Relaxed structures from a DFT study of these cases:
- an O vacancy with added S near the interface of amorphous Al2O3 on β-Ga2O3(-201)
- an O vacancy near the interface of amorphous Al2O3 on β-Ga2O3(-201)

They can include metastable forms and reference structures, such as a clean host or a free molecule. Learned potentials proposed many of the starting structures, and made any amorphous part.

A periodic cell (Al48Ga60O161S, charge +3, net moment 1 μB), relaxed in r2SCAN:
270
Lattice="10.5862 0 0 0.3246 10.5813 0 0 0 25.3893" pbc="T T T"
Ga 5.968 8.693 0.146
Al 0.464 9.951 0.05
Ga 3.688 6.653 0.25
Ga 7.824 0.16 0.438
Ga 9.881 2.256 0.378
Ga 1.691 4.239 0.473
O 3.382 4.856 0.823
O 5.454 6.946 0.783
O 7.613 9.081 1.03
O 0.985 2.672 1.09
O 0.407 5.526 1.071
O 4.764 9.964 1.098
O 9.588 0.482 1.187
O 3.883 1.923 1.242
O 6.199 4.031 1.158
O 8.389 6.146 1.158
O 6.647 1.447 1.253
O 2.605 7.703 1.274
O 10.488 8.502 1.304
O 1.848 10.438 1.312
O 8.793 3.403 1.381
Ga 6.454 5.883 2.023
Ga 4.339 3.761 2.091
Ga 2.077 1.601 2.235
Ga 1.036 7.191 2.238
Ga 8.689 8.025 2.186
Ga 3.209 9.28 2.163
Ga 5.061 0.796 2.421
Ga 7.261 2.904 2.479
Ga 9.37 4.955 2.474
Ga 10.839 10.111 2.638
O 4.936 5.31 3.129
O 2.757 3.211 3.159
O 7.119 7.359 3.152
O 3.312 0.379 3.289
O 5.499 2.524 3.325
O 7.658 4.639 3.344
O 9.891 6.717 3.25
O 2.063 6.034 3.419
O 4.279 8.191 3.41
O 1.49 8.828 3.398
O 0.626 1.075 3.486
O 9.256 9.444 3.453
O 6.448 10.256 3.499
O 8.317 1.768 3.584
O 10.507 3.93 3.554
Ga 3.775 6.497 3.938
Ga 1.646 4.359 4.049
Ga 5.981 8.535 3.996
Ga 7.788 0.102 4.136
Ga 10.002 2.263 4.129
Ga 3.184 0.503 5.138
Ga 9.74 6.872 5.114
Ga 5.36 2.639 5.175
Ga 7.543 4.761 5.185
Ga 1.375 8.935 5.231
O 4.875 0.954 5.716
O 7.051 3.08 5.745
O 9.242 5.204 5.724
O 0.827 7.272 5.746
O 3.047 9.427 5.763
O 2.039 1.693 5.93
O 4.191 3.831 5.903
O 1.463 4.478 5.916
O 6.391 5.955 5.924
O 3.642 6.605 5.852
O 8.593 8.048 5.923
O 5.846 8.709 5.885
O 7.674 0.249 5.978
O 9.851 2.375 5.977
O 10.781 10.144 5.957
Ga 0.49 1.109 6.934
Ga 2.65 3.233 6.915
Ga 4.817 5.376 6.884
Ga 1.875 6.22 6.935
Ga 7.035 7.487 6.912
Ga 4.081 8.338 6.924
Ga 9.222 9.57 6.944
Ga 6.24 10.466 6.946
Ga 8.092 2.006 6.975
Ga 10.271 4.127 6.957
O 5.262 7.115 7.948
O 9.309 0.746 7.97
O 6.535 1.423 7.987
O 0.903 2.865 7.952
O 8.713 3.551 7.99
O 3.073 5.004 7.953
O 0.336 5.635 8.006
O 2.517 7.752 7.975
O 7.449 9.215 7.969
O 4.706 9.869 7.984
O 1.498 0.058 8.228
O 3.663 2.176 8.176
O 5.826 4.318 8.161
O 8.054 6.44 8.193
O 10.239 8.521 8.224
Ga 3.211 0.483 8.72
Ga 5.357 2.626 8.688
Ga 7.525 4.76 8.669
Ga 1.36 8.941 8.749
Ga 9.757 6.833 8.754
Ga 9.213 0.828 9.8
Ga 0.818 2.969 9.784
Ga 2.938 5.136 9.792
Ga 5.146 7.248 9.788
Ga 7.343 9.318 9.809
O 2.469 3.466 10.415
O 4.611 5.599 10.412
O 6.825 7.665 10.438
O 9.011 9.77 10.448
O 0.271 1.338 10.451
O 7.402 4.849 10.542
O 3.085 0.618 10.602
O 8.069 2.037 10.579
O 5.234 2.719 10.556
O 10.271 4.172 10.568
O 9.658 6.968 10.645
O 3.998 8.419 10.619
O 1.228 9.063 10.636
O 6.178 10.523 10.58
O 1.827 6.3 10.702
Ga 8.663 3.63 11.423
Ga 6.471 1.482 11.516
Ga 5.668 4.484 11.524
Ga 1.334 0.25 11.605
Ga 3.506 2.368 11.603
Ga 0.255 5.706 11.636
Ga 2.45 7.858 11.633
Ga 4.632 9.965 11.579
Ga 7.858 6.599 11.663
Ga 10.064 8.693 11.656
O 6.822 3.184 12.508
O 9.068 5.294 12.493
O 1.939 1.803 12.648
O 4.153 3.905 12.642
O 2.853 9.599 12.645
O 4.678 1.126 12.666
O 6.317 5.969 12.693
O 8.516 8.105 12.722
O 10.689 10.264 12.674
O 7.494 0.449 12.833
O 0.656 7.528 12.807
O 5.682 8.916 12.843
O 9.591 2.676 12.965
O 1.268 4.715 12.951
O 3.461 6.873 12.98
Ga 9.19 0.899 13.32
Ga 0.803 3.011 13.405
Ga 3.008 5.137 13.36
Ga 5.199 7.247 13.392
Ga 7.375 9.346 13.395
Al 6.598 3.292 14.214
Al 4.622 1.137 14.446
S 8.694 4.274 14.409
Al 2.795 9.723 14.386
Al 0.541 7.719 14.568
O 6.243 1.72 14.895
O 4.446 10.095 14.921
O 1.319 0.246 15.161
O 9.126 1.006 15.203
O 5.627 4.393 15.169
O 3.116 5.114 15.215
O 2.151 8.274 15.182
O 3.527 2.276 15.328
O 0.745 2.899 15.267
O 8.172 5.699 15.261
O 5.581 7.34 15.269
O 7.312 9.508 15.286
O 0.466 6.116 15.372
O 9.962 8.776 15.518
Al 6.384 5.86 15.807
Al 1.903 1.72 16.003
Al 7.257 0.81 16.124
Al 4.101 3.812 16.095
Al 10.633 10.407 16.127
Al 5.598 9.089 16.166
Al 9.719 2.624 16.253
Al 9.65 5.745 16.299
Al 1.852 5.472 16.405
Al 8.415 8.696 16.639
O 7.94 2.488 16.867
O 5.628 0.236 16.993
Al 2.395 8.466 16.958
O 0.107 1.401 17.177
O 10.184 4.286 17.178
O 4.014 9.104 17.258
O 8.663 10.377 17.322
O 2.683 4.247 17.411
O 6.724 5.327 17.428
O 9.098 6.985 17.435
O 6.796 8.261 17.446
O 1.712 6.903 17.499
O 1.081 9.54 17.479
O 2.607 1.084 17.561
O 5.067 3.469 17.662
Al 4.121 0.215 17.919
Al 6.923 3.424 18.07
Al 1.087 0.496 18.362
Al 7.927 6.008 18.464
Al 3.833 4.158 18.751
Al 7.813 0.567 18.956
Al 10.109 4.188 19.002
O 8.342 4.354 19.012
Al 0.666 7.453 18.956
O 6.666 1.94 19.124
Al 6.584 8.401 19.223
O 10.735 5.803 19.575
O 4.408 0.49 19.66
O 4.21 5.611 19.659
O 4.894 8.431 19.742
O 0.452 2.954 19.831
O 7.46 6.948 19.806
O 2.174 7.97 19.775
O 7.576 9.693 19.8
O 9.219 0.731 19.905
O 10.335 8.613 19.912
O 1.218 0.211 20.015
O 3.468 2.971 19.986
Al 3.679 7.212 20.191
Al 5.23 2.097 20.284
Al 1.931 3.126 20.831
O 5.822 3.733 20.933
Al 4.413 9.806 20.861
Al 10.554 1.316 20.974
Al 1.264 9.18 20.985
Al 9.094 9.624 20.958
Al 5.056 5.304 21.378
Al 0.329 5.845 21.378
Al 8.003 6.544 21.477
O 1.679 4.704 21.685
O 9.243 5.252 21.814
O 4.124 6.867 21.845
O 2.94 9.489 21.84
O 5.41 1.478 21.96
O 1.558 1.88 21.965
O 0.903 7.37 22.027
O 8.689 8.07 21.975
O 10.623 10.258 21.951
O 6.426 6.243 22.11
O 5.594 9.329 22.075
O 9.503 2.236 22.24
O 7.846 0.025 22.318
O 4.292 4.387 22.748
Al 6.188 0.084 22.77
Al 5.614 3.128 22.782
Al 8.89 3.748 22.919
Al 5.504 7.67 22.872
Al 2.668 4.773 23.204
Al 9.254 0.693 23.275
O 7.192 3.715 23.481
Al 3.122 9.445 23.637
Al 1.742 1.749 23.705
Al 8.648 8.295 23.747
Al 1.002 7.391 23.777
O 6.937 7.97 24.009
O 3.066 0.573 24.119
O 2.06 3.432 24.166
O 2.231 6.166 24.212
O 4.296 8.198 24.206
O 9.886 7.044 24.252
O 1.531 8.98 24.278
O 0.239 1.048 24.364
O 5.288 2.423 24.41
O 9.766 4.176 24.394
O 9.421 9.75 24.414
O 6.214 10.508 24.509
O 8.268 1.685 24.674
Al 4.507 0.987 25.166
Al 6.831 2.899 25.165
Al 9.59 5.661 25.31

A periodic cell (Al48Ga60O161S), relaxed in r2SCAN:
270
Lattice="10.5862 0 0 0.3246 10.5813 0 0 0 25.3893" pbc="T T T"
Al 0.459 9.946 0.027
Ga 5.973 8.683 0.131
Ga 3.681 6.662 0.22
Ga 9.878 2.256 0.344
Ga 7.823 0.148 0.411
Ga 1.685 4.241 0.447
O 3.374 4.862 0.83
O 5.449 6.943 0.793
O 7.604 9.083 1.046
O 0.979 2.678 1.093
O 0.395 5.523 1.074
O 4.766 9.955 1.108
O 9.59 0.471 1.179
O 3.879 1.915 1.245
O 6.202 4.026 1.172
O 8.387 6.138 1.16
O 6.654 1.435 1.274
O 2.611 7.695 1.286
O 10.487 8.494 1.308
O 1.849 10.434 1.314
O 8.8 3.388 1.397
Ga 6.454 5.882 2.024
Ga 4.339 3.762 2.087
Ga 2.077 1.602 2.228
Ga 1.038 7.188 2.241
Ga 8.691 8.024 2.182
Ga 3.213 9.278 2.164
Ga 5.069 0.791 2.421
Ga 7.267 2.896 2.487
Ga 9.379 4.947 2.469
Ga 10.841 10.112 2.626
O 4.937 5.307 3.136
O 2.763 3.209 3.166
O 7.122 7.357 3.159
O 3.315 0.383 3.297
O 5.502 2.523 3.336
O 9.892 6.715 3.255
O 7.667 4.636 3.357
O 2.068 6.031 3.425
O 4.285 8.188 3.417
O 1.488 8.832 3.404
O 0.63 1.075 3.487
O 9.261 9.443 3.457
O 6.453 10.254 3.513
O 8.327 1.764 3.598
O 10.517 3.928 3.563
Ga 3.779 6.496 3.951
Ga 5.986 8.532 4.01
Ga 7.795 0.098 4.149
Ga 10.011 2.262 4.144
Ga 1.655 4.357 4.063
Ga 9.746 6.884 5.123
Ga 3.184 0.522 5.15
Ga 5.37 2.647 5.191
Ga 7.554 4.769 5.203
Ga 1.373 8.956 5.243
O 4.885 0.958 5.715
O 7.067 3.083 5.747
O 9.258 5.21 5.723
O 0.841 7.28 5.736
O 3.058 9.434 5.749
O 4.213 3.841 5.931
O 1.484 4.487 5.926
O 6.4 5.963 5.934
O 3.656 6.606 5.859
O 8.599 8.057 5.938
O 5.854 8.71 5.893
O 7.68 0.259 5.989
O 2.049 1.717 5.952
O 9.865 2.39 5.99
O 10.784 10.171 5.968
Ga 4.843 5.382 6.929
Ga 1.892 6.233 6.945
Ga 7.045 7.49 6.946
Ga 4.089 8.351 6.932
Ga 0.496 1.134 6.978
Ga 8.1 2.023 7.002
Ga 2.667 3.25 6.961
Ga 10.284 4.141 6.976
Ga 9.227 9.591 6.974
Ga 6.246 10.479 6.963
O 9.31 0.775 7.995
O 6.539 1.439 7.995
O 0.91 2.898 7.985
O 8.726 3.568 8.001
O 3.095 5.018 7.971
O 0.345 5.658 7.996
O 5.268 7.122 7.96
O 2.521 7.775 7.954
O 7.452 9.228 7.978
O 4.71 9.886 7.979
O 1.535 0.061 8.206
O 3.705 2.183 8.19
O 5.881 4.319 8.195
O 8.076 6.424 8.199
O 10.267 8.528 8.201
Ga 3.23 0.501 8.758
Ga 5.387 2.641 8.762
Ga 7.569 4.758 8.777
Ga 9.773 6.853 8.768
Ga 1.376 8.96 8.768
Ga 0.776 3.033 9.843
Ga 2.958 5.143 9.833
Ga 5.149 7.26 9.819
Ga 7.339 9.363 9.836
Ga 9.19 0.902 9.851
O 0.299 1.348 10.396
O 2.473 3.465 10.396
O 4.649 5.589 10.402
O 6.843 7.683 10.396
O 9.025 9.804 10.406
O 3.104 0.631 10.62
O 8.022 2.108 10.601
O 5.255 2.754 10.618
O 10.194 4.234 10.598
O 7.459 4.886 10.644
O 1.814 6.333 10.643
O 9.666 7.006 10.628
O 3.985 8.437 10.599
O 1.246 9.092 10.627
O 6.169 10.561 10.593
Ga 1.334 0.278 11.635
Ga 6.464 1.515 11.607
Ga 8.654 3.642 11.622
Ga 5.666 4.529 11.639
Ga 0.248 5.755 11.643
Ga 4.627 9.972 11.614
Ga 3.507 2.396 11.652
Ga 7.87 6.638 11.659
Ga 2.443 7.863 11.65
Ga 10.078 8.74 11.658
O 1.962 1.808 12.641
O 6.838 3.266 12.647
O 8.516 8.168 12.65
O 10.684 10.294 12.623
O 4.708 1.148 12.707
O 4.117 3.942 12.652
O 9.119 5.478 12.702
O 6.314 6.046 12.68
O 2.871 9.593 12.662
O 7.505 0.454 12.828
O 9.695 2.576 12.809
O 1.263 4.664 12.84
O 0.699 7.545 12.77
O 5.673 8.892 12.811
O 3.454 6.821 12.931
Ga 9.199 0.906 13.377
Ga 0.792 2.994 13.423
Ga 2.939 5.128 13.444
Ga 7.354 9.35 13.401
Ga 5.154 7.251 13.457
Al 6.555 3.345 14.395
Al 2.82 9.669 14.432
Al 4.647 1.139 14.512
Al 9.162 5.783 14.482
Al 0.642 7.652 14.586
O 4.459 10.097 14.947
O 6.246 1.715 15.005
O 0.212 6.019 15.104
O 1.323 0.152 15.164
O 9.111 0.912 15.216
O 0.786 2.784 15.246
O 5.502 4.559 15.174
O 2.798 4.977 15.241
O 2.241 8.172 15.168
O 7.247 9.506 15.234
S 8.467 3.892 15.251
O 7.963 6.811 15.283
O 5.317 7.362 15.304
O 3.541 2.263 15.356
O 10.023 8.707 15.362
Al 6.419 6.052 15.895
Al 1.932 1.607 15.99
Al 7.324 0.61 16.109
Al 4.015 3.88 16.116
Al 5.579 9.024 16.177
Al 10.498 10.256 16.199
Al 9.836 2.555 16.372
Al 8.469 8.299 16.439
Al 1.381 5.141 16.472
Al 2.396 8.246 16.978
O 5.673 0.1 17.082
O 0.148 1.236 17.183
O 10.629 4.068 17.25
O 8.78 10.072 17.197
O 7.999 2.003 17.269
O 6.757 8.086 17.345
O 3.983 9.015 17.28
O 2.726 4.211 17.45
O 6.829 5.289 17.417
O 1.532 6.743 17.364
O 1.066 9.354 17.476
O 2.642 0.971 17.551
O 5.117 3.45 17.655
O 9.32 7.15 17.682
Al 4.141 0.109 17.953
Al 6.968 3.351 18.1
Al 1.143 0.313 18.308
Al 8.161 5.952 18.335
Al 3.879 4.114 18.741
Al 0.333 7.431 18.676
Al 7.822 0.625 18.77
Al 10.234 4.125 18.949
O 8.473 4.253 18.901
Al 6.647 8.302 19.115
O 6.606 1.938 19.252
O 10.715 5.758 19.568
O 2.125 7.896 19.642
O 4.365 0.441 19.699
O 4.221 5.563 19.678
O 7.495 6.823 19.72
O 4.943 8.352 19.731
O 7.564 9.678 19.672
O 9.166 0.701 19.875
O 0.46 2.886 19.897
O 10.308 8.586 19.919
O 1.194 0.15 19.982
O 3.498 2.949 20.018
Al 3.636 7.174 20.122
Al 5.2 2.067 20.328
Al 1.948 3.08 20.835
Al 9.055 9.635 20.836
Al 4.411 9.71 20.823
Al 10.542 1.278 20.9
Al 1.232 9.081 20.877
O 5.814 3.726 21.017
Al 0.338 5.835 21.312
Al 5.045 5.308 21.369
Al 7.999 6.513 21.39
O 1.677 4.673 21.685
O 9.248 5.246 21.834
O 4.101 6.869 21.815
O 2.917 9.42 21.797
O 8.646 8.054 21.919
O 10.599 10.247 21.922
O 5.373 1.482 22.023
O 1.59 1.826 21.964
O 0.907 7.343 22.011
O 6.426 6.252 22.086
O 5.55 9.323 22.106
O 9.503 2.218 22.242
O 8.142 10.57 22.312
Al 6.165 0.079 22.759
Al 5.611 3.149 22.796
O 4.302 4.433 22.809
Al 5.495 7.648 22.838
Al 8.898 3.744 22.9
Al 9.262 0.652 23.208
Al 2.653 4.765 23.188
O 7.204 3.717 23.514
Al 3.11 9.413 23.58
Al 1.745 1.72 23.686
Al 0.98 7.379 23.745
Al 8.629 8.3 23.667
O 6.925 7.967 24.005
O 3.063 0.534 24.119
O 2.064 3.408 24.162
O 2.19 6.139 24.227
O 9.865 7.047 24.239
O 4.275 8.159 24.206
O 1.528 8.957 24.275
O 0.242 1.03 24.363
O 5.284 2.431 24.439
O 9.766 4.153 24.41
O 9.411 9.734 24.403
O 6.215 10.505 24.519
O 8.262 1.674 24.681
Al 4.5 0.98 25.155
Al 6.839 2.893 25.165
Al 9.582 5.664 25.294

A periodic cell (Al48Ga60O161S, charge +1, net moment 1 μB), relaxed in r2SCAN:
270
Lattice="10.5862 0 0 0.3246 10.5813 0 0 0 25.3893" pbc="T T T"
Al 0.47 9.922 0.044
Ga 5.972 8.665 0.145
Ga 3.687 6.631 0.243
Ga 7.833 0.13 0.428
Ga 9.884 2.235 0.361
Ga 1.696 4.21 0.468
O 3.387 4.83 0.829
O 5.456 6.919 0.791
O 7.618 9.055 1.034
O 0.985 2.647 1.094
O 0.407 5.494 1.079
O 4.77 9.934 1.104
O 9.596 0.454 1.184
O 3.888 1.891 1.24
O 6.204 4.001 1.164
O 8.391 6.113 1.165
O 6.657 1.419 1.258
O 2.61 7.675 1.284
O 10.493 8.475 1.311
O 1.855 10.411 1.314
O 8.801 3.374 1.391
Ga 6.46 5.859 2.029
Ga 4.346 3.736 2.094
Ga 2.081 1.575 2.235
Ga 8.695 8.002 2.191
Ga 3.215 9.254 2.171
Ga 1.041 7.166 2.25
Ga 5.068 0.769 2.424
Ga 7.269 2.877 2.486
Ga 9.377 4.928 2.485
Ga 10.844 10.088 2.636
O 4.941 5.285 3.134
O 2.763 3.186 3.159
O 7.124 7.338 3.156
O 3.318 0.358 3.294
O 5.504 2.499 3.33
O 9.896 6.695 3.258
O 7.663 4.615 3.354
O 2.075 6.006 3.421
O 4.29 8.163 3.413
O 1.494 8.809 3.405
O 0.632 1.051 3.487
O 9.261 9.423 3.455
O 6.458 10.229 3.502
O 8.329 1.739 3.587
O 10.52 3.902 3.557
Ga 3.784 6.473 3.954
Ga 5.988 8.511 4.014
Ga 10.011 2.239 4.142
Ga 1.657 4.334 4.061
Ga 7.795 0.077 4.151
Ga 9.745 6.862 5.129
Ga 3.188 0.494 5.15
Ga 5.366 2.625 5.188
Ga 7.548 4.748 5.203
Ga 1.377 8.93 5.245
O 4.887 0.934 5.71
O 7.063 3.058 5.737
O 9.255 5.185 5.715
O 0.841 7.256 5.734
O 3.062 9.407 5.75
O 2.047 1.69 5.936
O 4.202 3.822 5.913
O 1.478 4.465 5.921
O 6.395 5.945 5.928
O 3.655 6.587 5.859
O 8.595 8.039 5.932
O 5.854 8.692 5.894
O 7.679 0.235 5.989
O 9.861 2.364 5.984
O 10.782 10.14 5.965
Ga 2.661 3.226 6.943
Ga 4.832 5.363 6.916
Ga 1.886 6.21 6.944
Ga 7.043 7.471 6.942
Ga 4.089 8.328 6.939
Ga 0.495 1.106 6.962
Ga 8.096 1.999 6.994
Ga 10.278 4.118 6.972
Ga 9.226 9.562 6.974
Ga 6.247 10.456 6.965
O 9.31 0.747 7.985
O 6.535 1.419 7.989
O 0.912 2.864 7.964
O 8.714 3.549 7.985
O 3.086 4.995 7.967
O 0.339 5.635 7.99
O 5.271 7.103 7.964
O 2.519 7.749 7.959
O 7.453 9.204 7.984
O 4.709 9.864 7.98
O 1.528 0.035 8.2
O 3.692 2.162 8.177
O 5.859 4.297 8.169
O 8.075 6.41 8.191
O 10.257 8.499 8.213
Ga 3.223 0.479 8.743
Ga 5.375 2.621 8.739
Ga 7.547 4.744 8.74
Ga 9.768 6.818 8.782
Ga 1.37 8.934 8.761
Ga 9.196 0.87 9.833
Ga 0.804 2.989 9.815
Ga 2.943 5.133 9.824
Ga 5.163 7.239 9.823
Ga 7.345 9.321 9.843
O 0.305 1.313 10.392
O 2.481 3.45 10.405
O 4.629 5.581 10.41
O 6.848 7.652 10.438
O 9.026 9.783 10.425
O 10.238 4.205 10.534
O 3.103 0.617 10.607
O 8.034 2.08 10.58
O 5.246 2.736 10.596
O 7.408 4.857 10.592
O 9.661 6.974 10.648
O 3.992 8.416 10.607
O 1.243 9.064 10.625
O 6.183 10.537 10.596
O 1.808 6.304 10.673
Ga 8.679 3.636 11.54
Ga 1.339 0.257 11.616
Ga 6.469 1.511 11.581
Ga 3.517 2.385 11.639
Ga 5.675 4.508 11.595
Ga 2.44 7.845 11.642
Ga 10.072 8.696 11.647
Ga 4.628 9.963 11.592
Ga 0.234 5.707 11.669
Ga 7.878 6.582 11.727
O 6.84 3.241 12.601
O 9.086 5.276 12.563
O 2.863 9.596 12.646
O 4.712 1.146 12.685
O 1.976 1.791 12.651
O 4.142 3.928 12.67
O 6.301 6.014 12.712
O 8.513 8.143 12.678
O 10.706 10.239 12.652
O 7.505 0.456 12.828
O 9.732 2.534 12.756
O 0.669 7.518 12.776
O 5.661 8.905 12.828
O 1.279 4.683 12.903
O 3.448 6.845 12.96
Ga 9.213 0.883 13.316
Ga 0.804 2.995 13.398
Ga 2.974 5.135 13.431
Ga 5.157 7.256 13.446
Ga 7.352 9.354 13.365
Al 6.626 3.444 14.33
Al 2.79 9.744 14.398
Al 4.657 1.198 14.476
Al 0.544 7.709 14.553
S 8.698 4.187 14.763
O 6.258 1.822 14.944
O 4.433 10.158 14.924
O 1.327 0.269 15.163
O 9.143 0.996 15.179
O 5.62 4.604 15.22
O 2.154 8.278 15.156
O 7.235 9.594 15.225
O 0.806 2.898 15.255
O 2.958 5.074 15.262
O 0.374 6.133 15.321
O 5.398 7.417 15.304
O 3.575 2.328 15.361
O 9.984 8.814 15.437
O 8.091 6.908 15.543
Al 6.507 6.115 15.874
Al 1.953 1.726 16
Al 7.275 0.789 16.096
Al 4.106 3.918 16.113
Al 10.599 10.384 16.138
Al 9.751 2.617 16.186
Al 9.447 5.866 16.152
Al 5.535 9.116 16.156
Al 8.332 8.554 16.367
Al 1.583 5.276 16.462
O 8.004 2.395 16.936
Al 2.368 8.374 16.948
O 5.612 0.23 17.008
O 10.413 4.363 17.148
O 0.103 1.391 17.172
O 8.652 10.279 17.246
O 7.053 5.264 17.348
O 3.967 9.101 17.265
O 2.694 4.185 17.448
O 6.747 8.22 17.403
O 1.675 6.819 17.462
O 1.075 9.505 17.452
O 2.615 1.083 17.573
O 5.147 3.567 17.68
O 9.427 6.889 17.712
Al 4.107 0.189 17.928
Al 7.007 3.401 18.068
Al 1.091 0.455 18.323
Al 8.15 5.917 18.537
Al 3.855 4.129 18.755
Al 0.478 7.347 18.82
Al 7.806 0.491 18.876
Al 10.24 4.116 18.936
O 8.474 4.232 19.047
O 6.672 1.902 19.121
Al 6.588 8.316 19.167
O 0.211 5.691 19.627
O 4.406 0.448 19.675
O 4.208 5.573 19.685
O 2.098 7.882 19.725
O 4.891 8.359 19.739
O 0.508 2.855 19.816
O 7.456 6.853 19.797
O 7.551 9.631 19.771
O 9.183 0.665 19.893
O 10.296 8.541 19.924
O 1.195 0.146 19.98
O 3.516 2.933 20.002
Al 3.619 7.171 20.174
Al 5.262 2.063 20.28
Al 1.965 3.055 20.828
Al 4.409 9.737 20.832
Al 10.553 1.254 20.927
Al 1.234 9.091 20.907
Al 9.075 9.581 20.917
O 5.847 3.71 20.961
Al 5.05 5.282 21.372
Al 0.35 5.781 21.382
Al 7.997 6.502 21.479
O 1.689 4.625 21.709
O 4.104 6.84 21.841
O 2.923 9.423 21.804
O 9.245 5.226 21.856
O 10.616 10.213 21.933
O 5.43 1.458 21.969
O 1.581 1.81 21.958
O 0.902 7.304 22.044
O 8.667 8.032 21.976
O 6.416 6.219 22.122
O 5.564 9.303 22.091
O 9.516 2.194 22.233
O 8.165 10.556 22.321
Al 6.182 0.052 22.762
Al 5.631 3.108 22.777
O 4.308 4.369 22.767
Al 8.903 3.709 22.914
Al 5.489 7.636 22.862
Al 9.269 0.639 23.242
Al 2.676 4.727 23.209
O 7.208 3.686 23.499
Al 3.112 9.396 23.596
Al 1.75 1.7 23.691
Al 8.64 8.265 23.735
Al 0.993 7.348 23.78
O 6.927 7.945 24.013
O 3.07 0.52 24.111
O 2.08 3.378 24.176
O 2.217 6.112 24.231
O 4.281 8.153 24.209
O 9.876 7.012 24.268
O 1.532 8.936 24.281
O 0.247 1.008 24.361
O 5.291 2.394 24.412
O 9.778 4.124 24.408
O 9.425 9.714 24.414
O 6.217 10.48 24.511
O 8.274 1.651 24.674
Al 4.506 0.954 25.158
Al 6.835 2.863 25.167
Al 9.589 5.621 25.315
